DFT results

According to r²SCAN+rVV10, a surface Si atom (bonded to 3 Si and 4 Ti, and to C of the adsorbate; level with the adsorbate-free surface's top heavy atom) beside intact adsorbed HCHO on clean (001)-oriented C54 TiSi2 surface (coverage 0.64 × 10¹⁴ cm⁻²) (remark: the thin slab distorts; the surface is metastable, as it has a lower form) has a lower end of the Si–Si bond-length range of 2.54 Å, a maximum Si–Si bond length of 2.59 Å, a shortest Si-Ti bond distance of 2.63 Å, a maximum Si–Ti bond length of 2.96 Å and a length of the Si-C bond to the adsorbed species of 1.96 Å.
At the r²SCAN+rVV10 level, a surface Si atom (bonded to 3 Si, and to F of the adsorbate; 2.0 Å below the adsorbate-free surface's top heavy atom) beside reacted TaF5 (turned into ClF5Ta (with Cl from the slab, on Si)) on Si(100)-(2×1), with one Cl on each dimer atom (coverage 0.85 per nm²) (remark: other products may be lower) shows a lower end of the Si–Si bond-length range of 2.35 Å, a maximum Si–Si bond length of 2.45 Å and a length of the Si-F bond to the adsorbed species of 1.67 Å.